Computed values

Calculations on K substituting for La in LaCo2BP (space group I4mm) (1 in 5) with hybrid DFT (HSE06) yield a density of states within about 0.4 eV of the Fermi level of 0.309 states/eV per atom.
With r2SCAN+SOC, we obtain for a neutral arsenic self-interstitial (Asᵢ) in In₄GaAsSb₄ (space group No. 160) (30-atom cell) (remark: doubtful: a missing or small moment may come from starting with too little spin, or none) a density of states within about 0.4 eV of the Fermi level of 0.128 states/eV per atom.